First-principles data

r2SCAN+rVV10 predicts that monoclinic Rb2TiTeSeS in No. 12 has a field gradient Vzz (Se) of -4.50 ×10²¹ V/m², a field gradient's asymmetry (Se) of 0.61, a field gradient Vzz (S) of 2.60 ×10²¹ V/m², a field gradient's asymmetry (S) of 0.91, a quadrupole coupling size (S) of 4.37 MHz and a highest NQR line (S) of 2.46 MHz.

r2SCAN predicts that triclinic Zr3CrMn8 in No. 1 has a field gradient Vzz (Cr) of 0.52 ×10²¹ V/m², a field gradient's asymmetry (Cr) of 0.61, a quadrupole coupling size (Cr) of 1.87 MHz and a highest NQR line (Cr) of 0.992 MHz.

r2SCAN+U predicts that trigonal LaCr(PO4)2 in No. 147 has a field gradient Vzz (La) of -9.23 ×10²¹ V/m², a field gradient's asymmetry (La) of 0.00, a quadrupole coupling size (La) of 46.0 MHz, a highest NQR line (La) of 9.85 MHz, a field gradient Vzz (Cr) of -1.38 ×10²¹ V/m² and a field gradient's asymmetry (Cr) of 0.00.

r2SCAN gives tetragonal Sr2Pd3PtAs4 in No. 115 a field gradient Vzz (Sr) of 0.54 ×10²¹ V/m², a field gradient's asymmetry (Sr) of 0.68, a quadrupole coupling size (Sr) of 3.99 MHz and a highest NQR line (Sr) of 0.640 MHz.